Simulation summary

When p-type carriers in SnCaBa$_{2}$Se$_{4}$ [P2/m, No. 10] is calculated with r2SCAN with spin–orbit coupling, the Seebeck coefficient at 300 K (doping 1e+18 per cm³) is 527 μV/K, the Seebeck coefficient at 300 K (doping 1e+19 per cm³) is 334 μV/K, the Seebeck coefficient at 300 K (doping 1e+20 per cm³) is 179 μV/K and the Seebeck coefficient at 300 K (doping 1e+21 per cm³) is 86 μV/K.
When p-type carriers in reidite (zirconium silicate) is calculated with HSE06 with spin–orbit coupling, the Seebeck coefficient at 300 K (doping 1e+18 per cm³) is 705 μV/K, the Seebeck coefficient at 300 K (doping 1e+19 per cm³) is 506 μV/K, the Seebeck coefficient at 300 K (doping 1e+20 per cm³) is 311 μV/K and the Seebeck coefficient at 300 K (doping 1e+21 per cm³) is 135 μV/K.
We ran HSE06 with spin–orbit coupling on electrons in Ac2O3 [P-3m1] and found that its Seebeck coefficient at 300 K (doping 1e+18 per cm³) is -346 μV/K, its Seebeck coefficient at 300 K (doping 1e+19 per cm³) is -162 μV/K, its Seebeck coefficient at 300 K (doping 1e+20 per cm³) is -52 μV/K and its Seebeck coefficient at 300 K (doping 1e+21 per cm³) is -68 μV/K.
When holes in SrZnBi2 [I4/mmm] is calculated with HSE06 with spin–orbit coupling, the Seebeck coefficient at 300 K (doping 1e+18 per cm³) is -6 μV/K, the Seebeck coefficient at 300 K (doping 1e+19 per cm³) is -2 μV/K, the Seebeck coefficient at 300 K (doping 1e+20 per cm³) is 24 μV/K and the Seebeck coefficient at 300 K (doping 1e+21 per cm³) is 30 μV/K.
We ran HSE06 with spin–orbit coupling on p-type carriers in silver chromate (Ag$_{2}$CrO$_{4}$) [Fd$\bar{3}$m, No. 227] and found that its Seebeck coefficient at 300 K (doping 1e+18 per cm³) is 579 μV/K, its Seebeck coefficient at 300 K (doping 1e+19 per cm³) is 384 μV/K, its Seebeck coefficient at 300 K (doping 1e+20 per cm³) is 212 μV/K and its Seebeck coefficient at 300 K (doping 1e+21 per cm³) is 103 μV/K.
When conduction-band electrons in MoTmO$_{4}$Cl [C2/m, No. 12] is calculated with r2SCAN with spin–orbit coupling, the Seebeck coefficient at 300 K (doping 1e+18 per cm³) is -547 μV/K, the Seebeck coefficient at 300 K (doping 1e+19 per cm³) is -350 μV/K, the Seebeck coefficient at 300 K (doping 1e+20 per cm³) is -165 μV/K and the Seebeck coefficient at 300 K (doping 1e+21 per cm³) is -43 μV/K.
When holes in Al2Mo3O12 [Pbcn] is calculated with hybrid DFT (HSE06), the Seebeck coefficient at 300 K (doping 1e+18 per cm³) is 662 μV/K, the Seebeck coefficient at 300 K (doping 1e+19 per cm³) is 464 μV/K, the Seebeck coefficient at 300 K (doping 1e+20 per cm³) is 273 μV/K and the Seebeck coefficient at 300 K (doping 1e+21 per cm³) is 107 μV/K.
When holes in MoAlB MAB phase [Cmcm] is calculated with HSE06 with spin–orbit coupling, the Seebeck coefficient at 300 K (doping 1e+18 per cm³) is -11 μV/K, the Seebeck coefficient at 300 K (doping 1e+19 per cm³) is -12 μV/K, the Seebeck coefficient at 300 K (doping 1e+20 per cm³) is -12 μV/K and the Seebeck coefficient at 300 K (doping 1e+21 per cm³) is -16 μV/K.
When p-type carriers in antiperovskite AlEr$_{3}$C is calculated with hybrid DFT (HSE06), the Seebeck coefficient at 300 K (doping 1e+18 per cm³) is -29 μV/K, the Seebeck coefficient at 300 K (doping 1e+19 per cm³) is -28 μV/K, the Seebeck coefficient at 300 K (doping 1e+20 per cm³) is -12 μV/K and the Seebeck coefficient at 300 K (doping 1e+21 per cm³) is 35 μV/K.
We ran HSE06 with spin–orbit coupling on conduction-band electrons in HgCs$_{2}$Se$_{2}$ [Pbam, No. 55] and found that its Seebeck coefficient at 300 K (doping 1e+18 per cm³) is -408 μV/K, its Seebeck coefficient at 300 K (doping 1e+19 per cm³) is -218 μV/K, its Seebeck coefficient at 300 K (doping 1e+20 per cm³) is -75 μV/K and its Seebeck coefficient at 300 K (doping 1e+21 per cm³) is -44 μV/K.
When p-type carriers in SbS [P$\bar{3}$m1, No. 164] is calculated with HSE06 with spin–orbit coupling, the Seebeck coefficient at 300 K (doping 1e+18 per cm³) is -71 μV/K, the Seebeck coefficient at 300 K (doping 1e+19 per cm³) is -29 μV/K, the Seebeck coefficient at 300 K (doping 1e+20 per cm³) is 84 μV/K and the Seebeck coefficient at 300 K (doping 1e+21 per cm³) is 11 μV/K.
When p-type carriers in Ta$_{2}$Bi$_{4}$O$_{11}$ [P$\bar{1}$, No. 2] is calculated with HSE06 with spin–orbit coupling, the Seebeck coefficient at 300 K (doping 1e+18 per cm³) is 708 μV/K, the Seebeck coefficient at 300 K (doping 1e+19 per cm³) is 510 μV/K, the Seebeck coefficient at 300 K (doping 1e+20 per cm³) is 311 μV/K and the Seebeck coefficient at 300 K (doping 1e+21 per cm³) is 110 μV/K.